Computed values

[DFT-LDA] Rb2Cu2TeSe in Amm2: V/N = 32.4 Å3/atom